* SiO2(101) (α-cristobalite, single SiOH: 4.9 nm⁻²), Al atom (bonded to 3 Cl, and to O of the surface) of intact adsorbed AlCl3, θ = 0.61 nm⁻²: PBEsol ΔSCF on r²SCAN+rVV10 geometries (remark: not checked against measurements) Al 2p3/2 binding energy shift relative to Al bonded to 3 Cl in gas-phase AlCl3 -1.62 eV
* sodium in P63/mmc, r2SCAN-relaxed structure: DFT-r2SCAN average Fermi velocity 10.9 ×10⁵ m/s
* the aqueous reaction CH3C(O)OOH + Ge(SiH3)2(OSiH3)2 → CH3COOH + Ge(SiH3)(OSiH3)3, undissociated molecules at 1 mol/L in pure water, no explicit solvent: DLPNO-CCSD(T)/CBS//B3LYP-D4 plus ωB97M-V/SMD solvation (remark: checked against only a few measurements) ΔG of reaction (25 °C) -465.6 kJ mol⁻¹
* the Σ21 (111) twist grain boundary in rock-salt TiN: r²SCAN + Landauer transport (remark: this method missed its lab check on pure metals' clean boundaries; may not be converged) RA product 0.936 fΩ m², 1 − T̄ (T̄ = mean electron transmission probability) 55.3 %, Landauer–Büttiker conductance per unit area 0.5909 ×10¹⁵ S/m²
* Hg2Na3 in P42/mnm, r2SCAN-relaxed structure: LAK a-axis ρ₀λ figure of merit in the constant-mean-free-path approximation 32.3 ×10⁻¹⁶ Ω m², resistivity–mean free path product for transport along c, constant-λ approximation 18.0 ×10⁻¹⁶ Ω m², resistivity scaling figure of merit ρλ (constant-λ approximation, from orientation-averaged σ) 25.6 ×10⁻¹⁶ Ω m²
* interstitial C at the asymmetric 64° grain boundary (8 -9 1 12)/(3 2 -5 -18) in hcp Ru, site ranked 1 of 106 from the most stable by a learned potential, 0.8 solute atoms per nm²: RPBE (remark: not checked against measurements) binding energy relative to the solute's most stable bulk Ru site, negative when bound -1.41 eV
* diamond (carbon), Mg_i center, defect charge +2, conc. 1E20 cm-3, temp. 300 K, relaxation-time approx., w/o free-carrier scattering: PBEsol (partly with r²SCAN force constants) + T-matrix and Boltzmann transport (remark: the same calculation in r2SCAN missed its lab check on dopants that give free carriers; from a small supercell, whose images affect the defect strongly) ν at 50% cumulative κ_L 4.2 THz, Λ_ph at 50% cumulative κ_ph 2600 nm
* monoclinic hafnium oxide, Rh_i center, total magnetization (μB): 0 for q = +1, 1 for q = 0: DFT-HSE06 (remark: one charge is never the lowest (negative U); a lower electronic state was found; the host also self-traps holes; such energies were too low in their lab check) vertical photoluminescence energy for hole capture at charge 0 2.80 eV
* P42/nmc-phase HfO2 whose cation sites are 6.25% Ca and whose O sites are 3.12% vacant, the vacancies compensating the dopant, epitaxially strained to the (111) plane of the polar phase at +2% biaxial strain, in its own lowest-energy orientation, single Hf30Ca2O62 SQS: r²SCAN+rVV10 (remark: the tetragonal cell is distorted, and is tetragonal only on average) average Z*_Born(Ca) 2.50 e, average Z*_Born(Hf) 5.16 e, average Z*_Born(O) -2.58 e
* neutral N atom interacting with a neutral Sb atom in vacuum, energies in the center-of-mass system, collision at zero impact parameter, lowest state found: scalar-relativistic LDA (remark: not checked against measurements) r_min at 1 eV 1.423 Å, r_min at 3 eV 1.382 Å, r_min at 10 eV 1.284 Å, r_min at 30 eV 1.129 Å, r_min at 100 eV 0.890 Å, r_min at 300 eV 0.662 Å
* the reaction Ti(C6H6)2* → Ti(cyclo[CCHCHCHCHCH])(C6H6)* + H* on Al-terminated γ-TiAl(110): RPBE//rev-vdW-DF2 (remark: this method puts whole depositions too far uphill) ΔE_r (each adsorbed species calculated separately) -0.65 eV
* the aqueous conversion of [TaO(C2H4NO2)(OH)3]⁻ (distorted octahedral, singlet, ligand bound by 1 amine N and 1 carboxyl O) to [TaO(C2H5NO2)(OH)4]⁻ (octahedral, singlet, ligand bound by 1 carboxyl O, protonated at amine N), balanced by liquid water; ligand, in any protonation state: glycinate: PBE0-D3(BJ)/SMD//B3LYP-D4 with no outer waters (remark: not checked against measurements) standard-state Gibbs free energy change (25 °C) 26.9 kJ mol⁻¹
* AlCu3 in Pmmn, Cu_i center, open-site interstitial, not a dumbbell, lowest such configuration found, a < b: PBEsol + dilute-defect thermodynamics (remark: not checked against measurements) effective formation energy at 300 °C in the stoichiometric crystal 3.23 eV, E_f^eff (300 °C, 0.2 at.% excess Al) 3.32 eV, E_f^eff (300 °C, 0.2 at.% excess Cu) 3.13 eV
* an extra Ga atom in hydrogenated amorphous silicon carbide (SiC:H) with 42% H, charge 0, mean over cells' lowest sites: DFT-r2SCAN (remark: the glass is a bond-switching model) net magnetic moment (spin) 1 μB
* C49 titanium disilicide in Cmcm: r²SCAN + spin-orbit coupling (remark: not checked against measurements) ballistic conductance per unit area across the (001) plane 0.374 ×10¹⁵ S/m², ballistic conductance per unit area across the (100) plane 0.362 ×10¹⁵ S/m², ballistic conductance per unit area across the (010) plane 0.218 ×10¹⁵ S/m², ballistic conductance per unit area across the (110) plane 0.356 ×10¹⁵ S/m², ballistic conductance per unit area across the (101) plane 0.378 ×10¹⁵ S/m², ballistic conductance per unit area across the (011) plane 0.368 ×10¹⁵ S/m²
* a-InGaZnO (In:Ga:Zn = 10:1:1), In atom (bonded to 5 O at 2.05 to 2.33 Å), quenched sample no. 2, free of defects: LAK on r²SCAN geometries (remark: such values missed their lab check, which had only other elements; a learned potential made the glass) ¹¹⁵In quadrupole coupling C_Q (eQV_zz/h) -157 MHz
* Mo(CH3C(O)CHC(CH2)O) adsorbed on Mo(111): rev-vdW-DF2 (remark: this method missed its lab check) formation energy relative to Mo(s), CH4(g), H2O(g) and H2(g) 2.53 eV
* CH2NH2_ads → CHNH2_ads + H_ads on silicon-terminated Mo3Si(110): harmonic transition-state theory on r²SCAN+rVV10//rev-vdW-DF2 (remark: the same calculation in rev-vdW-DF2 missed its lab check on barriers) log10 of the forward rate coefficient in s⁻¹ at 200 °C 3.3, log10 of the forward rate coefficient in s⁻¹ at 300 °C 4.9, log10 of the forward rate coefficient in s⁻¹ at 400 °C 6.1, common logarithm of the rate constant of the back reaction in s⁻¹ per site, at 300 °C and unit coverages 9.2
* am-InGaZnO4, O atom (bonded to 2 In and 1 Zn; 2.91 Å from the defect) at an O vacancy holding two H (charge +2; as one H on metal and a hydroxyl; the missing O was bonded to 3 In and 1 Zn; nearest metals In at 2.0 Å, In at 2.3 Å, In at 2.4 Å, Zn at 2.4 Å and Zn at 3.0 Å): LAK on r²SCAN geometries (remark: such values missed their lab check; a learned potential made the glass) nuclear quadrupole coupling constant C_Q of ¹⁷O 4.73 MHz
* Pd3P in Pnma, at the r2SCAN equilibrium geometry, lattice constants ordered c < a < b: r²SCAN + Boltzmann transport with a constant relaxation time (remark: this method missed its lab check on Hall coefficients for a constant mean free path) ordinary Hall coefficient R_0 at 295 K in a weak field parallel to a (negative for electron-like carriers) 0.361 ×10⁻¹⁰ m³/C, low-field ordinary Hall constant at 295 K for a field applied along the b direction (positive if hole-like) -1.08 ×10⁻¹⁰ m³/C, normal Hall coefficient at 295 K in a weak magnetic field parallel to c (negative for n-type conduction) -2.47 ×10⁻¹⁰ m³/C, ordinary ⟨R_H⟩ (295 K, B → 0, orientation average) -1.06 ×10⁻¹⁰ m³/C
* vacancy-compensated Be-doped Pca2₁ ZrO2, Be on 3.12% of cation sites and vacancies on 1.56% of O sites, cell and ions relaxed to zero stress, single Zr31BeO63 SQS cell, single-domain state, 1 along the long axis, 3 along P measured from the fluorite phase: DFT-PBEsol (remark: not checked against measurements) second-order elastic constant C11 333 GPa, second-order elastic constant C22 339 GPa, second-order elastic constant C33 320 GPa, second-order elastic constant C23 98 GPa, second-order elastic constant C13 115 GPa, second-order elastic constant C12 142 GPa
* diamond cubic Si in Fd-3m, interstitial Ge, charge 0: DFT-r2SCAN (remark: such values missed their lab check; one k-point can split like atoms by about 0.3 eV; the frozen core may make Si's shifts 10 to 20% too large) initial-state ΔE_B(Si 2p) w.r.t. perfect crystal (one atom at r = 3.6 Å from defect center, higher-valued of 2 site types at this r) 0.24 eV, initial-state contribution to the Si 2p XPS binding-energy shift from the pristine crystal, averaged over 2 atoms 4.0 Å from the defect centre -0.02 eV, initial-state contribution to the Si 2p XPS binding-energy shift from the pristine crystal, averaged over 4 atoms 4.4 Å from the defect centre 0.06 eV, Si 2p XPS binding energy shift from the pristine host (initial-state approximation, one atom 6.2 Å away from the defect center) -0.15 eV
* HF attack on a SiH(GeH3)2-GeH3 cluster representing SiGe with Si–Ge bond rupture in aqueous medium, microsolvated by 3 extra waters, 1 mol/L etchant, associative route: ωB97M-V/SMD//B3LYP-D4 (remark: this method missed its lab check; ωB97M-V's barriers for Ge and SiGe are far above those from measured etch rates) ΔE‡_elec(gas) contribution to ΔG‡ (25 °C) 107.8 kJ mol⁻¹, implicit-solvent correction to the activation free energy at 25 °C -49.1 kJ mol⁻¹, zero-point correction to the Gibbs free energy barrier at 25 °C -3.7 kJ mol⁻¹, thermal enthalpy term ΔH‡_therm of the Gibbs energy of activation at 25 °C 1.1 kJ mol⁻¹, entropic barrier −TΔS‡ at 25 °C 49.6 kJ mol⁻¹
* OH adsorbed on Si-terminated tetragonal MoSi2(112) precovered with 12.1 O per nm², 1.24 nm² cell: r²SCAN+rVV10//rev-vdW-DF2 (remark: the same calculation in rev-vdW-DF2 missed its lab check on clean surfaces; the surface itself rearranges; the layer rearranges into a higher form than its reference, and a lower one may exist; the layer has a lower arrangement that the search missed; may include a further rebuilding of the surface) reaction energy of formation from gaseous H2O and gaseous H2 -2.01 eV, adsorption energy penalty vs. the clean surface (positive = weaker binding) -0.54 eV